phi-AgIn2 (space group I4/mcm), Be substituting for In, 1 in 16 | GGA-PBEsol | substitution energy: 1.4 eV
Zr$_2$InAl (space group I$\bar{4}$m2), vanadium replacing zirconium (site 1 of 2), 1 in 18 | GGA-PBEsol | substitution energy: 1.2 eV
BaZrAs$_2$O$_8$ (space group C2/m), tin replacing arsenic, 1 in 8 | DFT-LDA (remark: doubtful: it includes the strain energy of another functional's geometry) | substitution energy: 2.0 eV
InGa$_2$TeSe$_2$ (space group P1), iodine replacing selenium (site 4 of 4), 1 in 12 | MS1 (remark: doubtful: it includes the strain energy of another functional's geometry) | substitution energy: 1.5 eV
Mg$_4$Au$_2$Zn (space group R$\bar{3}$m), tin replacing zinc, 1 in 7 | r2SCAN meta-GGA (remark: doubtful) | substitution energy: 0.6 eV
AgAlSiSe$_4$ (space group I$\bar{4}$), mercury replacing silver, 1 in 5 | HSE06 hybrid DFT (remark: doubtful: it includes the strain energy of another functional's geometry) | substitution energy: 1.5 eV
Ag$_4$In$_5$ (space group C2/m), zinc replacing indium (10-fold site), 1 in 15 | PET-OMAD-S (machine-learned potential) | substitution energy: 0.1 eV
two-layer pseudowollastonite (CaSiO$_3$) (space group C2/c), niobium replacing silicon (site 1 of 2), 1 in 6 | r²SCAN+rVV10 | substitution energy: 3.1 eV